Simulation summary

AgLiCdO2 [C2/m] by PBEsol => average volume per atom 13 Å^3/atom
BeCd3S3Te [No. 156] by PET-OMAD-S (machine-learned potential) => minimum optical phonon frequency ω_min at the Γ point (imaginary modes negative) 23.13 cm⁻¹